Computed values

r2SCAN run on InAl3P3Sb in R3m finished: orientationally averaged effective hole mass (harmonic average) = 0.281 m₀
DD-PBE0 run on CuAu-ordered AlAs2Ga in P-4m2, No. 115, under 4 GPa finished: calculated electronic band gap = 1.76 eV